Relaxed structures from a DFT study of the reaction CH3* + H* → CH4(g) (recombinative desorption) at two bonded surface atoms (Ga-CH3 and N-H) on otherwise clean GaAs(110)

They can include metastable forms and reference structures, such as a clean host or a free molecule. Learned potentials proposed many of the starting structures, and made any amorphous part.

A slab (As29CGa30H16N), relaxed in r2SCAN+rVV10 with the first 24 atoms held:
77
Lattice="11.9806 0 0 0 11.2954 0 0 0 25" pbc="T T F"
H 0 0.529 6.033
H 3.994 0.529 6.033
H 7.987 0.529 6.033
H 1.997 3.73 6
H 5.99 3.73 6
H 9.984 3.73 6
H 0 6.176 6.033
H 3.994 6.176 6.033
H 7.987 6.176 6.033
H 1.997 9.378 6
H 5.99 9.378 6
H 9.984 9.378 6
As 0 1.412 7.282
As 3.994 1.412 7.282
As 7.987 1.412 7.282
Ga 1.997 2.824 7.282
Ga 5.99 2.824 7.282
Ga 9.984 2.824 7.282
As 0 7.06 7.282
As 3.994 7.06 7.282
As 7.987 7.06 7.282
Ga 1.997 8.472 7.282
Ga 5.99 8.472 7.282
Ga 9.984 8.472 7.282
Ga 4.005 5.575 9.237
Ga 11.975 5.58 9.247
Ga 3.994 11.205 9.224
Ga 7.994 11.22 9.242
Ga 11.973 11.215 9.241
As 1.995 4.178 9.278
As 5.996 4.163 9.289
As 9.981 4.165 9.299
Ga 7.982 5.583 9.25
As 1.99 9.805 9.294
As 5.999 9.806 9.296
As 9.982 9.788 9.305
As 3.999 1.354 11.2
Ga 1.986 2.747 11.229
As 7.986 1.317 11.256
As 11.977 1.315 11.26
Ga 9.978 2.74 11.269
Ga 6.007 2.76 11.266
As 0.01 6.941 11.294
As 7.969 6.941 11.306
As 3.998 6.974 11.254
Ga 2.002 8.384 11.265
Ga 5.988 8.403 11.28
Ga 9.98 8.357 11.279
Ga 4.003 0.023 13.241
As 2.048 4.163 13.24
As 5.958 4.079 13.297
As 9.976 4.131 13.296
Ga 4.054 5.592 13.297
As 2.026 9.844 13.257
As 9.968 9.821 13.25
As 5.982 9.869 13.28
Ga 0 11.21 13.305
Ga 7.989 11.28 13.341
Ga -0.001 5.543 13.36
Ga 7.946 5.526 13.367
N 3.897 1.356 14.719
Ga 2.114 2.226 14.657
Ga 2.004 7.983 14.796
Ga 5.988 8 14.811
Ga 9.981 7.983 14.808
Ga 9.933 2.288 14.886
Ga 5.701 2.487 15.166
As 0.085 1.113 15.464
As 7.862 1.132 15.468
As 0.008 6.806 15.481
As 3.997 6.799 15.462
As 7.978 6.807 15.484
H 3.848 0.775 15.564
H 4.21 3.769 16.822
C 5.172 3.257 16.897
H 5.918 3.982 17.228
H 5.099 2.47 17.651

A slab (As29Ga30H12N), relaxed in r2SCAN+rVV10 with the first 24 atoms held:
72
Lattice="11.9806 0 0 0 11.2954 0 0 0 25" pbc="T T F"
H 0 0.529 6.033
H 3.994 0.529 6.033
H 7.987 0.529 6.033
H 1.997 3.73 6
H 5.99 3.73 6
H 9.984 3.73 6
H 0 6.176 6.033
H 3.994 6.176 6.033
H 7.987 6.176 6.033
H 1.997 9.378 6
H 5.99 9.378 6
H 9.984 9.378 6
As 0 1.412 7.282
As 3.994 1.412 7.282
As 7.987 1.412 7.282
Ga 1.997 2.824 7.282
Ga 5.99 2.824 7.282
Ga 9.984 2.824 7.282
As 0 7.06 7.282
As 3.994 7.06 7.282
As 7.987 7.06 7.282
Ga 1.997 8.472 7.282
Ga 5.99 8.472 7.282
Ga 9.984 8.472 7.282
Ga 3.994 5.572 9.236
Ga 3.994 11.211 9.22
Ga 7.992 11.22 9.242
Ga 11.976 11.22 9.242
As 1.994 4.167 9.289
As 5.993 4.167 9.289
As 9.984 4.164 9.3
Ga 0 5.581 9.251
Ga 7.987 5.582 9.251
As 1.992 9.808 9.292
As 5.996 9.808 9.292
As 9.984 9.796 9.302
As 3.994 1.306 11.218
As 3.993 6.978 11.249
As 0.006 1.318 11.262
As 7.981 1.318 11.262
Ga 2.01 2.744 11.253
Ga 5.977 2.744 11.253
Ga 9.984 2.732 11.268
As 0.013 6.953 11.297
As 7.974 6.952 11.297
Ga 2.004 8.4 11.271
Ga 5.982 8.4 11.271
Ga 9.984 8.367 11.276
Ga 3.994 0.01 13.337
As 9.984 4.142 13.283
As 2.033 4.151 13.272
As 5.955 4.151 13.272
Ga 3.994 5.607 13.296
As 2.021 9.837 13.279
As 5.967 9.838 13.28
As 9.984 9.82 13.26
Ga 0.01 11.226 13.312
Ga 7.979 11.226 13.312
Ga 0.013 5.552 13.361
Ga 7.975 5.552 13.361
N 3.993 1.399 14.676
Ga 2.272 2.188 14.694
Ga 5.714 2.188 14.694
Ga 1.998 7.983 14.826
Ga 5.987 7.983 14.825
Ga 9.984 7.98 14.821
Ga 9.983 2.3 14.866
As 0.133 1.125 15.458
As 7.855 1.125 15.458
As 0.002 6.797 15.496
As 3.993 6.786 15.475
As 7.984 6.797 15.495
